HSE06 predicts that Bi2ZrS5 (Cmcm) has a computed bandgap of 1.80 eV. r2SCAN predicts that LaTiPd6 (P4/mmm) has a Bader volume averaged over La sites of 17.9 Å3, a Bader volume averaged over Ti sites of 9.8 Å3 and a Bader volume averaged over Pd sites of 17.5 Å3. r2SCAN predicts that SrNbNiAs2 (I-4m2) has a V_zz at the Sr nucleus of -3.34 ×10²¹ V/m², an asymmetry parameter η of the Sr EFG tensor of 0.00, an absolute value of the nuclear quadrupole coupling constant of strontium of 24.6 MHz, a highest NQR transition frequency for Sr of 4.10 MHz, a V_zz at the Nb nucleus of 3.03 ×10²¹ V/m² and an asymmetry parameter η of the Nb EFG tensor of 0.00. r2SCAN gives ScZnSn2 (P4/mmm) a plasma energy ħω_p of 6.74 eV, an rms band velocity at the Fermi level of 9.12 ×10⁵ m/s, an electrical resistivity times electron MFP of 10.7 ×10⁻¹⁶ Ω m², a minimum plasma frequency of 5.93 eV, a maximum Drude plasma frequency of 7.11 eV and a ρλ product along the best axis of 9.74 ×10⁻¹⁶ Ω m². r2SCAN gives Ca2PdGe2 (C2/m) an abs. cross section per particle volume (small sphere in water, 400–700 nm) of 16 μm²/μm³ and an abs. cross section per particle volume (small sphere in water, 700–1350 nm) of 9.6 μm²/μm³. r2SCAN shifted to the HSE06 gap gives CdSbS2Br (C2/m) a RI (long-wavelength limit) of 2.72, an ε_inf of 7.39, a n at 589 nm of 3.00, a birefringence Δn at long wavelengths of 0.376, a birefringence at a wavelength of 589 nm of 0.541 and a direct absorption edge (α = 1 μm⁻¹) of 2.72 eV. r2SCAN+rVV10 predicts that La6As2Se3S (C2/m) has an abs. cross section per particle volume (small sphere in water, 400–700 nm) of 12 μm²/μm³ and an abs. cross section per particle volume (small sphere in water, 700–1350 nm) of 28 μm²/μm³. r2SCAN predicts that PtCuIn (P4/nmm) has an unscreened Drude ħω_p of 6.83 eV, a lowest bare plasma energy over all polarisations of 6.35 eV, a lowest bulk plasmon energy of 12.63 eV, a plasmonic FOM (−Re ε/Im ε) at 633 nm of 1.3, a fraction of incident sunlight absorbed by an opaque specimen of 23 % and a VLT (10 nm film) of 36 %. r2SCAN shifted to the HSE06 gap predicts that FrRa2Zn2F9 (R3m) has a direct absorption edge (α = 1 μm⁻¹) of 7.62 eV, a computed E_onset − E_g of 0.65 eV, a direct absorption edge (α = 10 μm⁻¹) of 8.54 eV, a direct absorption coefficient at 589 nm of 0.00 per μm and a theoretical maximum power conversion efficiency of a 0.5 μm thick solar cell from direct absorption of 0.0 %. r2SCAN gives Ce3CBi (Pm-3m) an abs. cross section per particle volume (small sphere in water, 400–700 nm) of 13 μm²/μm³ and an abs. cross section per particle volume (small sphere in water, 700–1350 nm) of 10 μm²/μm³. r2SCAN predicts that SrAuAl2 (Cmcm) has a Re ε_r at 633 nm wavelength of -5.9 and an ε_2 at 633 nm of 14. r2SCAN+U predicts that CaLaAgFeO6 (P1) has an effective electron mass at 10° to the [111] direction of 1.1 m_e, an effective electron mass at 19° to the [1−11] direction of 1.6 m_e and an effective electron mass at 11° to the [10−1] direction of 3.4 m_e.